{"compound": "AlOs", "space_group": "Pm-3m", "system": "solute La atoms, chemical-potential range limited by precipitation of the pure elements or by vacancies forming spontaneously, without other compounds as competing phases", "method": "r2SCAN meta-GGA", "remark": "this method missed its lab check; this route is in doubt", "equilibrium activation energy Q for diffusion via Os vacancies in the Os-rich limit, measured from its lowest-energy site [eV]": 3.92, "equilibrium activation energy for diffusion by the Al vacancy mechanism, relative to its most stable site (Os-rich limit) [eV]": 5.92, "equilibrium activation energy for diffusion by the Os vacancy mechanism, relative to its most stable site (Al-rich limit) [eV]": 3.04, "equilibrium activation energy Q for diffusion via Al vacancies in the Al-rich limit, measured from its lowest-energy site [eV]": 8.57}